First-principles data

InSbSeTe2 (space group R3m, No. 160) was studied in r²SCAN+D3(BJ) (remark: doubtful), where its conduction-band effective mass equals 0.22 m_0.